Calculated properties

r2SCAN on r2SCAN+rVV10 geometries run on pristine Co(0001), C atom (bonded to 3 H and C) of intact adsorbed EtI, coverage = 1.19/nm2 (remark: at best metastable, as a reacted form is lower; the hole is probably overscreened in this small cell) finished: Bader charge of C (with the core hole, counting its charge) = -1.13 e, adsorbate's gain of Bader electrons with the core hole (which overstates the charge transfer) = 0.57
r2SCAN on r2SCAN+rVV10 geometries run on hydroxylated α-Al2O3(0001) surface with 5.1 terminal and 5.1 bridging OH groups per nm², C atom (bonded to 2 C and N) of intact adsorbed aniline, coverage = 0.73/nm2 (remark: at best metastable, as a reacted form is lower; a bond of the surface opens) finished: Bader charge of C (ground state) = 0.14 e, Bader charge of C (with the core hole, counting its charge) = -0.90 e, adsorbate's gain of Bader electrons with the core hole (which overstates the charge transfer) = 0.11
r2SCAN on r2SCAN+rVV10 geometries run on adsorbate-free 4H-SiC(11-20) surface, surface C atom (bonded to 3 Si, and to Si of the adsorbate; level with the adsorbate-free surface's top heavy atom) beside reacted SiH2Cl2 (split into ClH2Si (on C and Si) and Cl (on Si)), coverage = 0.93/nm2 (remark: other products may be lower) finished: Bader charge of C (ground state) = -2.72 e, Bader charge of C (with the core hole, counting its charge) = -2.37 e
r2SCAN on r2SCAN+rVV10 geometries run on α-cristobalite SiO2(101) with 4.9 single silanols per nm², C atom (in C8H17FeN2; bonded to 3 H and C; C-C 1.50 Å) of the adsorbed product of the step O-H* + Fe(iPr-amd)2 → O-Fe(iPr-amd)* + HiPr-amd (iPr-amd = N,N'-diisopropylacetamidinato), coverage 0.61 per nm² (remark: the product may have lower forms; less sure, as electrons probably drifted into a level that the hole pulls down) finished: Bader charge of C (with the core hole, counting its charge) = -1.13 e, adsorbate's gain of Bader electrons with the core hole (which overstates the charge transfer) = 0.10
r2SCAN on r2SCAN+rVV10 geometries run on pristine β-Si3N4(0001), C atom (bonded to O and Mo; C-O 1.15 Å, C-Mo 1.98 Å; one of 3 alike) of intact adsorbed Mo(CO)6, coverage = 0.67/nm2 (remark: the surface is metastable, as it has a lower form; at best metastable, as a reacted form is lower) finished: Bader charge of C (ground state) = 0.84 e, Bader charge of C (with the core hole, counting its charge) = 0.24 e, adsorbate's gain of Bader electrons with the core hole (which overstates the charge transfer) = 0.42, range of the initial-state C 1s shifts over the like atoms (highest less lowest) = 0.13 eV
r2SCAN on r2SCAN+rVV10 geometries run on bare In0.5Ga0.5As(110), C atom (bonded to O and 2 C) of intact adsorbed hexafluoroacetylacetone (enol), coverage 0.69 per nm² (remark: the alloy is an ordered stand-in; less sure, as electrons probably drifted into a level that the hole pulls down) finished: Bader charge of C (with the core hole, counting its charge) = -0.51 e, adsorbate's gain of Bader electrons with the core hole (which overstates the charge transfer) = 0.41
r2SCAN on r2SCAN+rVV10 geometries run on bare Cu(111), C atom (bonded to H and 2 C; one of 2 alike) of intact adsorbed InCp, coverage 1.14 per nm² finished: Bader charge of C (ground state) = -0.17 e, Bader charge of C (with the core hole, counting its charge) = -1.27 e, adsorbate's gain of Bader electrons with the core hole (which overstates the charge transfer) = 0.60
r2SCAN on r2SCAN+rVV10 geometries run on bare monoclinic ZrO2(-111), C atom (bonded to 2 O and C, and to O of the surface) of intact adsorbed EtCOOH, coverage 0.75 per nm² (remark: at best metastable, as a reacted form is lower; a bond of the surface opens) finished: Bader charge of C (ground state) = 1.57 e, Bader charge of C (with the core hole, counting its charge) = 0.45 e, adsorbate's gain of Bader electrons with the core hole (which overstates the charge transfer) = 0.71